Calculated properties

## CaTe2O5 (P21/c, no. 14), gap: HSE06, wavelength: 589, thickness: 500
r2SCAN with spin-orbit coupling, by independent particles and with the shift to HSE06's gap results
spread of the onset of absorption between polarisations with spin-orbit coupling: 0.24 eV
absorption coefficient at 589 nm with spin-orbit coupling: 0 per μm
limiting solar efficiency of a film 500 nm thick with spin-orbit coupling: 0.0 %
electronic permittivity by independent particles with spin-orbit coupling: 3.77
Abbe number with spin-orbit coupling: 27.1

## BiVO4 (bismuth vanadium oxide) (Pbcn, no. 60), gap: HSE06, wavelength: 589, thickness: 500
r2SCAN with spin-orbit coupling, by independent particles and with the shift to HSE06's gap results
spread of the onset of absorption between polarisations with spin-orbit coupling: 0.02 eV
absorption coefficient at 589 nm with spin-orbit coupling: 0 per μm
limiting solar efficiency of a film 500 nm thick with spin-orbit coupling: 1.0 %
electronic permittivity by independent particles with spin-orbit coupling: 5.78
Abbe number with spin-orbit coupling: 14.4